antimony telluride (Sb₂Te₃), atomically thin sheet | PBE | ionization potential: 4.80 eV
GeSb₂Se₂Te₂, atomically thin sheet, -0.75% in-plane biaxial strain | HSE06@PBE (remark: doubtful) | ionization potential: 5.86 eV
GeS, sheet | r2SCAN | ionization potential: 4.74 eV
tungsten ditelluride (WTe₂), atomically thin sheet, +1% in-plane biaxial strain | PBEsol | ionization potential: 4.79 eV
Pb₂SSe, atomically thin sheet | PBE (remark: doubtful) | ionization potential: 4.23 eV
Mo2SeS3, sheet, +0.8% biaxial strain in its plane | r2SCAN (remark: doubtful) | ionization potential: 5.78 eV
Sb₈Se₆Te₅S, atomically thin sheet | PBE+D3(BJ) (remark: doubtful) | ionization potential: 4.41 eV
TiHfS₂Se₂, atomically thin sheet | HSE03 | ionization potential: 6.03 eV
PtSSe, atomically thin sheet, +4.8% in-plane biaxial strain | HSE06@PBE (remark: doubtful) | ionization potential: 6.38 eV
ZrSSe, atomically thin sheet, +2% in-plane biaxial strain | optB86b-vdW (remark: doubtful) | ionization potential: 6.14 eV
Sn₂Ge₂P₂IBr, atomically thin sheet, -0.75% in-plane biaxial strain | PBEsol (remark: doubtful) | ionization potential: 5.18 eV
molybdenum disulfide (MoS₂), atomically thin sheet, uniaxially strained in-plane by +0.8%, normal to a shortest lattice vector | HSE06 | ionization potential: 6.36 eV
GaInSSe, atomically thin sheet | PBEsol | ionization potential: 6.07 eV
AuHO₂, atomically thin sheet, uniaxial strain of +1.5% parallel to the shortest primitive vector | PBE0@PBE (remark: doubtful) | ionization potential: 7.99 eV
GeBiInSe4, sheet | PBE | ionization potential: 5.69 eV
zirconium diselenide (ZrSe₂), atomically thin sheet | HSE06 | ionization potential: 5.93 eV
WSeTe, sheet, +2% biaxial strain in its plane | r²SCAN+D3(BJ) (remark: doubtful) | ionization potential: 5.54 eV
In3AlGa2Se6, sheet | PW91 (remark: doubtful) | ionization potential: 5.93 eV
GeBrI, sheet, +0.5% biaxial strain in its plane | HSE06@PBE (remark: doubtful) | ionization potential: 6.76 eV
GST124 (GeSb₂Te₄), atomically thin sheet | HSE06 (remark: doubtful) | ionization potential: 4.84 eV
SnHfSe₄, atomically thin sheet | HSEsol | ionization potential: 6.45 eV
Sn₃CdO₄, atomically thin sheet, uniaxially strained in-plane by +2%, normal to a shortest lattice vector, remaining dimensions unchanged | PBEsol (remark: doubtful) | ionization potential: 4.51 eV
Pb₃ICl₅, atomically thin sheet | r2SCAN (remark: doubtful) | ionization potential: 7.21 eV
Si₃H, atomically thin sheet, -2% in-plane biaxial strain | HSE06 | ionization potential: 4.78 eV